{"compound": "InGaZnO4 (amorphous)", "system": "Ga atom (bonded to 4 O; 3.15 Å from the defect) at an O vacancy (charge 0; the missing O was bonded to 2 Ga and 1 Zn; nearest metals Ga at 2.3 Å, Zn at 2.7 Å, Ga at 3.1 Å, Ga at 3.2 Å and Zn at 3.5 Å)", "method": "r2SCAN", "remark": "not checked against measurements; a learned potential made the glass; includes a lasting rearrangement of the glass; with the core hole its sign may differ", "Ga 1s XPS binding energy shift (initial-state approximation) referenced to the mean of all Ga sites in the defect-free film [eV]": -0.01, "initial-state Ga 1s core-level binding energy shift relative to the same atom in the defect-free structure [eV]": 0.09}